First-principles data

Task: estimate the HSE06-D3(BJ)//r²SCAN+rVV10 result for the reaction C2H5* → H* + C2H4(g) (β-hydride elimination; the group's β H atom goes to a surface Sb atom that is bonded to its site) at two bonded surface atoms (Al-C2H5 and bare Sb) on otherwise clean AlSb(110) (1.61 nm² cell) (remark: not checked against measurements).
Answer: overall reaction energy, products separated 2.19 eV, ΔE<sub>r</sub> to the adsorbed product state, prior to desorption 1.40 eV and product desorption energy 0.79 eV

Q: What does PBEsol give for the band of the antisymmetric Mo-N stretch of N bonded to two C and two Mo (mixed with the skeletal bend at N bonded to two C and two Mo; one mode per cell) at the reacting site before the step NMe2* + H* → HNMe2 (earlier: HNMe2 dissociates at a bond to H) on uncovered (110) face of molybdenum (lateral cell size 1.1 nm²) (remark: such values missed their lab check in r2SCAN+rVV10)?
A: The ω<sub>harm</sub> is 396 cm-1.

Q: What does HSE06 ΔSCF on r²SCAN+rVV10 geometries give for a surface O atom (bonded to 3 La, and to Si of the adsorbate; 0.5 Å above the adsorbate-free surface's top heavy atom) beside reacted Si2H6 (split into SiH3 (on O) and SiH3 (on La)) on bare hexagonal La2O3(0001) (coverage 0.83 per nm²) (remark: its lab check passed, but had no case like this; the substrate's O line converged slowly; other products may be lower; a little less sure, as it converged slowly)?
A: The binding energy offset of the oxygen 1s photoemission peak from the substrate's own peak is 2.36 eV.

Q: What does r²SCAN on HSE06 geometries give for the Ti<sub>Mg</sub>-H<sub>i</sub> complex in magnesia (MgO) (charge -1, spin 1, about C3v symmetry, nucleus: O with 6 Mg at 2.00 to 2.23 Å and 1 H at 2.05 Å, 3.74 Å from the atom with the most spin)?
A: The ¹⁷O quadrupolar coupling constant C<sub>Q</sub> is 1.47 MHz and the local spin population from Voronoi analysis is -0.007 electrons.

Task: estimate the PBEsol + Landauer transport result for B_i at the (110) twin boundary in NiSi (MnP structure) (solute coverage 1.47 atoms/nm²) (remark: the same calculation in r2SCAN missed its lab check on pure metals' clean boundaries; may not be converged).
Answer: excess specific resistance relative to the clean boundary 0.39 fΩ m², areal resistance 1.54 fΩ m², average probability of electron reflection 48.7 % and Landauer conductance per unit area 0.3168 ×10¹⁵ S/m²

Q: What does rev-vdW-DF2 give for a single Os atom adsorbed on the bare Ta-terminated θ-TaN(0001) surface?
A: The distance to the closest Ta atom at the energetically most favorable site is 2.49 angstrom, the h<sub>ad</sub> at the global-minimum site (zero at the clean surface's outermost atom) is 1.85 angstrom, the atoms-in-molecules (AIM) charge at the lowest-energy site is -0.96 e and the magnitude of the adatom's Hirshfeld magnetic moment (spin only) at the lowest-energy site is 0.00 μB.

Task: estimate the ωB97X-D3(BJ) result for the gas-phase ligand-exchange reaction Rh(CH<sub>2</sub>CHCH<sub>2</sub>)(CO)<sub>2</sub> + GeH<sub>4</sub> → RhH(CO)<sub>2</sub> + GeH<sub>3</sub>CH<sub>2</sub>CHCH<sub>2</sub>.
Answer: relative entropy ΔS of the singlet TS in step 1 of 2 at 298 K and 1 bar (separated reactants as zero) -150.2 J/(mol K) and zero-point energy contribution to the transition-state enthalpy relative to the separated reactants (singlet pathway, step 1 of 2) 5.8 kJ/mol

Task: estimate the rev-vdW-DF2//r²SCAN+rVV10 result for the reaction O-H* + O-AlMe2* → (O)2AlMe* + CH4 (later ligand exchange; following O-H* + AlMe3 → O-AlMe2* + CH4; the grafted Al is bonded to two O and one OH of the surface) on hydroxylated HfO<sub>2</sub>(001) of the monoclinic phase, with 7.6 bridging OH groups per nm² (periodic cell with a 1.06 nm² cross section) (remark: r2SCAN+rVV10 missed its lab check on barriers; other bonds change too).
Answer: reverse barrier from the adsorbed products 1.78 eV

Task: estimate the B3LYP-D4/C-PCM result for the second intermediate in the aqueous cleavage of the Si-Si bond of Si(OH)3-Si(OH)3 (a cluster model of silicon) by OH⁻ (3 further explicit waters, etchant at 1 mol/L, associative path; at this point: with the bond broken and a new group on the center).
Answer: Si-Si bond distance (bond to the leaving group) 4.091 angstrom

Task: estimate the r²SCAN result for the F<sub>O</sub>-La<sub>Hf</sub> complex in ordered Hf<sub>0.5</sub>Zr<sub>0.5</sub>O<sub>2</sub> (Pc) (polar orthorhombic, layer-by-layer Hf/Zr ordering on (001), defect charge -2, O site (nearest neighbors: 2 Zr at 2.04–2.16 Å, 1 Hf at 2.13 Å)) (remark: such values missed their lab check).
Answer: initial-state O 1s core-level binding-energy shift relative to the perfect crystal (single atom 3.3 Å from the defect center, lower value of the 2 inequivalent sites at that distance) -0.51 eV, O 1s BE shift vs. defect-free bulk in the initial-state approximation (single atom 3.3 Å from the defect centre, higher-valued of 2 environments at this distance) -0.34 eV, initial-state O 1s core-level shift ΔE<sub>B</sub> with respect to the perfect crystal for the atom at 3.4 Å from the defect centre -0.21 eV, initial-state O 1s core-level shift ΔE<sub>B</sub> with respect to the perfect crystal for the atom at 3.5 Å from the defect centre -0.28 eV, initial-state O 1s core-level binding-energy shift relative to the perfect crystal (single atom 3.7 Å from the defect center, lower value of the 2 inequivalent sites at that distance) -0.27 eV and O 1s BE shift vs. defect-free bulk in the initial-state approximation (single atom 3.7 Å from the defect centre, higher-valued of 2 environments at this distance) -0.02 eV

Q: What does LAK on r²SCAN geometries give for an H atom (neighbours Zn at 1.69 Å (which has 3 O), Zn at 1.76 Å (4 O); nearest O at 2.41 and 2.55 Å) at an O vacancy with one H 2.7 Å away (charge 0; as H on metal; the missing O was bonded to 1 In and 2 Zn; the metals nearest to the vacant site are In at 1.7 Å, Zn at 2.2 Å, Zn at 2.5 Å, Zn at 2.6 Å and Zn at 3.1 Å) in amorphous In-Zn oxide (In:Zn = 1:5) (remark: not checked against measurements; a learned potential made the glass; this form is never the stable one in HSE06)?
A: The isotropic part of the ¹H hyperfine tensor is 59.5 MHz, the ¹H hyperfine coupling tensor principal component (smallest in magnitude) is 58.0 MHz, the ¹H HFCC (intermediate-magnitude principal component) is 58.4 MHz and the ¹H hyperfine coupling tensor principal component (largest in magnitude) is 62.2 MHz.

Task: estimate the rev-vdW-DF2 on r²SCAN+rVV10 geometries result for the reaction Ga-O + NH3 → Ga-NH2 + H-O of one molecule with one Ga-O bond in amorphous phase of InGaZnO<sub>4</sub> (one typical bond, r(Ga–O) = 1.84 Å, CN(attacked Ga) = 4 O, CN(leaving O) = 2 Ga + 1 Zn, θ at O = 111°, 113° relative to the bond) (remark: the same calculation in r2SCAN+rVV10 missed its lab check on reaction energies; a learned potential made the glass; other bonds change too; the search is unsure in glasses with a metal; the attacked bond doesn't fully break).
Answer: energy of the product minus that of the free molecule plus the empty glass 2.06 eV